Simulation summary

compound, symmetry, case, theory, result
orthorhombic PdRb2S2, No. 36, -, DD-RSH-CAM, calculated min. direct gap 3.503 eV
rhombohedral CS14, No. 166, -, HSE06+D3, calculated min. direct gap 3.775 eV; hole effective mass mh* harmonically averaged over directions 2.889 m0; median photon energy hν for optical transitions 8.357 eV
tetragonal ordered LaNiSn0.5Si0.5N, No. 99, -, AM05, density of states within about 0.2 eV of the Fermi energy 0.465 states/eV per atom
tetragonal Mn4WTa5, No. 123, -, GGA-PBEsol, atomic volume 14.5 A^3/atom
hexagonal GaZnNi4N2, No. 187, -, HSE06 hybrid DFT, atomic volume 10.5 A^3/atom
tetragonal Sn2PdY, No. 129, -, GGA-PBEsol, atomic volume 22.3 A^3/atom
monoclinic C2N4O4Te3, No. 15, under 6 GPa pressure, HSE06+D3, maximum distance from C to its first-shell neighbors 1.403 Å; relative volume variation -25.01 %
tetragonal NiAuPt4Co2, No. 99, -, GGA-PBEsol, atomic volume 13.7 A^3/atom